First-principles data

formula & system & method & remark & result \\
\hline
wurtzite-type Al0.67Sc0.33N doped with zinc on 2.08% of the cation sites and oxygen on 2.08% of the anion sites & stress-free, one quasi-random Al31Sc16ZnN47O cell, single domain & HSE & the same calculation in r2SCAN+rVV10 missed its lab check & d33 27.6 pm/V; d31 -9.6 pm/V; d15 -2.4 pm/V; d33,f piezo coefficient of a clamped thin film (c-axis direction) 14.41 pm/V \\
wurtzite BeO with Mg on 41.7% of the cation sites & stress-free, one quasi-random Be28Mg20O48 cell, single domain & LDA & not checked against measurements; uncertain, as one strain is very soft & d33 17.1 pm/V; d31 -7.1 pm/V; d15 -3.2 pm/V \\
Mg/Sn co-substituted wurtzite GaN with cation-site fractions of 25% Mg and 25% Sn & stress-free, one quasi-random Ga24Mg12Sn12N48 cell, single domain & HSE & the same calculation in r2SCAN+rVV10 missed its lab check & d33 5.7 pm/V; d31 -2.5 pm/V; d15 -4.4 pm/V; d33,f piezo coefficient of a clamped thin film (c-axis direction) 4.06 pm/V \\
wurtzite Al0.83Sc0.17N doped with 16.7% Lu on the cation sites & stress-free, one quasi-random Al32Sc8Lu8N48 cell, single domain & r²SCAN & the same calculation in r2SCAN+rVV10 missed its lab check & d33 17.3 pm/V; d31 -6.7 pm/V; d15 -2.8 pm/V; d33,f piezo coefficient of a clamped thin film (c-axis direction) 9.77 pm/V \\
polar orthorhombic (Pca21) ZrO2 with Cr on 18.8% of the cation sites and compensating vacancies on 4.69% of the O sites & stress-free, one quasi-random Zr26Cr6O61 cell, single domain, axis 1 the long one and 3 along the polarization as counted from fluorite & GGA-PBEsol & not checked against measurements & d33 -6.1 pm/V; d31 0.9 pm/V; d32 -2.1 pm/V; d15 -5.8 pm/V; d24 6.6 pm/V; d33,f piezo coefficient of a clamped thin film (c-axis direction) -6.19 pm/V \\
Zn/Ti co-substituted wurtzite AlN with cation-site fractions of 16.7% Zn and 16.7% Ti & stress-free, one quasi-random Al32Zn8Ti8N48 cell, single domain & LDA & the same calculation in r2SCAN+rVV10 missed its lab check & d33 9.9 pm/V; d31 -3.9 pm/V; d15 -3.0 pm/V; d33,f piezo coefficient of a clamped thin film (c-axis direction) 6.35 pm/V \\
Be/Ti co-substituted wurtzite GaN with cation-site fractions of 16.7% Be and 16.7% Ti & stress-free, one quasi-random Ga32Be8Ti8N48 cell, single domain & GGA-PBEsol & the same calculation in r2SCAN+rVV10 missed its lab check & d33 5.8 pm/V; d31 -2.2 pm/V; d15 -1.8 pm/V; d33,f piezo coefficient of a clamped thin film (c-axis direction) 4.20 pm/V \\
w-Al0.75Sc0.25N with 6.25% Zr and 2.08% compensating vacancies on the cation sublattice & stress-free, one quasi-random Al32Sc12Zr3N48 cell, single domain & GGA-PBEsol & the same calculation in r2SCAN+rVV10 missed its lab check & d33 27.5 pm/V; d31 -9.5 pm/V; d15 -2.2 pm/V; d33,f piezo coefficient of a clamped thin film (c-axis direction) 15.07 pm/V \\
polar Pca2₁ orthorhombic Hf0.5Zr0.5O2 & stress-free, one quasi-random Hf16Zr16O64 cell, single domain, axis 1 the long one and 3 along the polarization as counted from fluorite & r²SCAN & not checked against measurements & d33 -1.7 pm/V; d31 -3.6 pm/V; d32 -2.3 pm/V; d15 -3.3 pm/V; d24 7.4 pm/V; d33,f piezo coefficient of a clamped thin film (c-axis direction) -3.48 pm/V \\
polar orthorhombic (Pca21) Hf0.5Zr0.5O2 with Eu on 6.25% of the cation sites and compensating vacancies on 1.56% of the O sites & stress-free, one quasi-random Hf15Zr15Eu2O63 cell, single domain, axis 1 the long one and 3 along the polarization as counted from fluorite & LDA & not checked against measurements & d33 -3.4 pm/V; d31 -0.2 pm/V; d32 -2.8 pm/V; d15 -1.4 pm/V; d24 8.5 pm/V; d33,f piezo coefficient of a clamped thin film (c-axis direction) -4.50 pm/V \\
Ca/Si co-substituted wurtzite Al0.75Sc0.25N with cation-site fractions of 2.08% Ca and 2.08% Si & stress-free, one quasi-random Al34Sc12SiCaN48 cell, single domain & r²SCAN+rVV10 & this method missed its lab check & d33 13.9 pm/V; d31 -5.3 pm/V; d15 -3.0 pm/V; d33,f piezo coefficient of a clamped thin film (c-axis direction) 8.54 pm/V \\
Ca/Hf co-substituted wurtzite Al0.75Sc0.25N with cation-site fractions of 4.17% Ca and 4.17% Hf & stress-free, one quasi-random Al32Sc12Hf2Ca2N48 cell, single domain & HSE & the same calculation in r2SCAN+rVV10 missed its lab check & d33 18.0 pm/V; d31 -6.8 pm/V; d15 -2.9 pm/V; d33,f piezo coefficient of a clamped thin film (c-axis direction) 10.28 pm/V \\
wurtzite-structure GaN alloyed with Sc at 25% cation-site occupancy, Sc atoms filling entire columns along c & stress-free, Ga36Sc12N48 cell, single domain & LDA & the same calculation in r2SCAN+rVV10 missed its lab check & d33 7.8 pm/V; d31 -3.3 pm/V; d15 -3.8 pm/V; d33,f piezo coefficient of a clamped thin film (c-axis direction) 5.02 pm/V \\
Pca2₁ ZrO2 with Mg on 3.12% and Nb on 6.25% of the cation sites & stress-free, one quasi-random Zr29Nb2MgO64 cell, single domain, axis 1 the long one and 3 along the polarization as counted from fluorite & GGA-PBEsol & not checked against measurements & d33 -2.5 pm/V; d31 -3.3 pm/V; d32 -3.1 pm/V; d15 -3.6 pm/V; d24 10.3 pm/V; d33,f piezo coefficient of a clamped thin film (c-axis direction) -4.46 pm/V \\
polar Pca2₁ phase of Hf0.5Zr0.5O2 with 3.12 cat.% Ti & stress-free, one quasi-random Zr16Hf15TiO64 cell, single domain, axis 1 the long one and 3 along the polarization as counted from fluorite & GGA-PBEsol & not checked against measurements & d33 -2.3 pm/V; d31 -3.6 pm/V; d32 -2.6 pm/V; d15 -4.1 pm/V; d24 8.7 pm/V; d33,f piezo coefficient of a clamped thin film (c-axis direction) -4.20 pm/V \\
wurtzite Al0.67Sc0.33N with Si on 12.5% of the cation sites and compensating vacancies on 4.17% of the cation sites & stress-free, one quasi-random Al24Sc16Si6N48 cell, single domain & HSE & the same calculation in r2SCAN+rVV10 missed its lab check & d33 15.4 pm/V; d31 -5.3 pm/V; d15 -2.7 pm/V; d33,f piezo coefficient of a clamped thin film (c-axis direction) 9.77 pm/V \\
polar Pca2₁ phase of Hf0.5Zr0.5O2 with 12.5 cat.% In and compensating vacancies on 3.12% of O sites & stress-free, one quasi-random Hf14Zr14In4O62 cell, single domain, axis 1 the long one and 3 along the polarization as counted from fluorite & LDA & not checked against measurements; the polar phase is strongly distorted; functionals disagree widely & d33 -0.2 pm/V; d33,f piezo coefficient of a clamped thin film (c-axis direction) -0.64 pm/V \\
wurtzite ZnO with Na on 4.17% of the cation sites and Ga on 4.17% of the cation sites & stress-free, one quasi-random Zn44Na2Ga2O48 cell, single domain & HSE & the same calculation in r2SCAN+rVV10 missed its lab check & d33 10.2 pm/V; d31 -4.9 pm/V; d15 -10.0 pm/V; d33,f piezo coefficient of a clamped thin film (c-axis direction) 5.50 pm/V \\
Na/Ga co-substituted wurtzite ZnO with cation-site fractions of 25% Na and 25% Ga & stress-free, one quasi-random Zn24Na12Ga12O48 cell, single domain & r²SCAN & the same calculation in r2SCAN+rVV10 missed its lab check; the gap is narrow, which makes responses unsure & d33 15.6 pm/V; d31 -7.3 pm/V; d15 -11.7 pm/V; d33,f piezo coefficient of a clamped thin film (c-axis direction) 7.82 pm/V \\
polar orthorhombic (Pca21) HfO2 with Y on 18.8% of the cation sites and compensating vacancies on 4.69% of the O sites & stress-free, one quasi-random Hf26Y6O61 cell, single domain, axis 1 the long one and 3 along the polarization as counted from fluorite & HSE & not checked against measurements; the polar phase is strongly distorted & d33 -0.3 pm/V; d31 1.1 pm/V; d32 -0.5 pm/V; d15 3.9 pm/V; d24 8.0 pm/V; d33,f piezo coefficient of a clamped thin film (c-axis direction) -0.06 pm/V \\
Be/Si co-substituted wurtzite AlN with cation-site fractions of 8.33% Be and 8.33% Si & stress-free, one quasi-random Al40Be4Si4N48 cell, single domain & r²SCAN & the same calculation in r2SCAN+rVV10 missed its lab check & d33 4.6 pm/V; d31 -1.9 pm/V; d15 -1.9 pm/V; d33,f piezo coefficient of a clamped thin film (c-axis direction) 3.61 pm/V \\
wurtzite ZnO doped with 4.17% Sr on the cation sites & stress-free, one quasi-random Zn46Sr2O48 cell, single domain & r²SCAN+rVV10 & this method missed its lab check & d33 14.5 pm/V; d31 -7.1 pm/V; d15 -15.4 pm/V; d33,f piezo coefficient of a clamped thin film (c-axis direction) 6.60 pm/V \\
Pca2₁ ZrO2 with Y on 3.12% and Nb on 3.12% of the cation sites & stress-free, one quasi-random Zr30YNbO64 cell, single domain, axis 1 the long one and 3 along the polarization as counted from fluorite & r²SCAN & not checked against measurements & d33 -1.9 pm/V; d31 -4.6 pm/V; d32 -2.9 pm/V; d15 -4.0 pm/V; d24 9.1 pm/V; d33,f piezo coefficient of a clamped thin film (c-axis direction) -4.13 pm/V \\
wurtzite-structure AlN alloyed with La at 8.33% cation-site occupancy, La atoms filling entire columns along c & stress-free, Al44La4N48 cell, single domain & r²SCAN+rVV10 & this method missed its lab check & d33 3.5 pm/V; d31 -1.7 pm/V; d15 -5.1 pm/V; d33,f piezo coefficient of a clamped thin film (c-axis direction) 2.64 pm/V \\
w-Al0.67Sc0.33N with 18.8% Ge and 6.25% compensating vacancies on the cation sublattice & stress-free, one quasi-random Al20Sc16Ge9N48 cell, single domain & GGA-PBEsol & the same calculation in r2SCAN+rVV10 missed its lab check & d33 26.0 pm/V; d31 -8.8 pm/V; d15 -2.6 pm/V; d33,f piezo coefficient of a clamped thin film (c-axis direction) 15.17 pm/V \\
wurtzite ZnO & stress-free, single domain & r²SCAN+rVV10 & may be wrong, to judge by measurements & d33 12.7 pm/V; d31 -6.3 pm/V; d15 -14.5 pm/V; d33,f piezo coefficient of a clamped thin film (c-axis direction) 5.95 pm/V \\
wurtzite AlN doped with 4.17% Cr on the cation sites & stress-free, one quasi-random Al46Cr2N48 cell, single domain & r²SCAN & the same calculation in r2SCAN+rVV10 missed its lab check & d33 5.8 pm/V; d31 -2.3 pm/V; d15 -2.1 pm/V; d33,f piezo coefficient of a clamped thin film (c-axis direction) 4.40 pm/V \\
w-Al0.75Sc0.25N with 18.8% Hf and 6.25% compensating vacancies on the cation sublattice & stress-free, one quasi-random Al24Sc12Hf9N48 cell, single domain & r²SCAN & the same calculation in r2SCAN+rVV10 missed its lab check & d33 51.4 pm/V; d31 -16.9 pm/V; d15 -0.2 pm/V; d33,f piezo coefficient of a clamped thin film (c-axis direction) 24.30 pm/V \\
Pca2₁ HfO2 with Sc on 3.12% and Ta on 3.12% of the cation sites & stress-free, one quasi-random Hf30ScTaO64 cell, single domain, axis 1 the long one and 3 along the polarization as counted from fluorite & LDA & not checked against measurements & d33 -2.5 pm/V; d31 -1.6 pm/V; d32 -1.8 pm/V; d15 -1.7 pm/V; d24 7.4 pm/V; d33,f piezo coefficient of a clamped thin film (c-axis direction) -3.61 pm/V \\
wurtzite-type GaN doped with magnesium on 8.33% of the cation sites and oxygen on 8.33% of the anion sites & stress-free, one quasi-random Ga44Mg4N44O4 cell, single domain & r²SCAN+rVV10 & this method missed its lab check & d33 3.3 pm/V; d31 -1.7 pm/V; d15 -3.7 pm/V; d33,f piezo coefficient of a clamped thin film (c-axis direction) 2.41 pm/V \\
wurtzite GaN with Zn on 8.33% of the cation sites and Ta on 4.17% of the cation sites & stress-free, one quasi-random Ga42Zn4Ta2N48 cell, single domain & HSE & the same calculation in r2SCAN+rVV10 missed its lab check & d33 3.1 pm/V; d31 -1.5 pm/V; d15 -2.9 pm/V; d33,f piezo coefficient of a clamped thin film (c-axis direction) 2.25 pm/V \\
ZrO2:(Gd,F) in the polar Pca2₁ phase, 3.12% cation-site Gd and 1.56% anion-site F & stress-free, one quasi-random Zr31GdO63F cell, single domain, axis 1 the long one and 3 along the polarization as counted from fluorite & r²SCAN & not checked against measurements & d33 -1.9 pm/V; d31 -3.8 pm/V; d32 -2.9 pm/V; d15 -3.8 pm/V; d24 8.7 pm/V; d33,f piezo coefficient of a clamped thin film (c-axis direction) -3.94 pm/V \\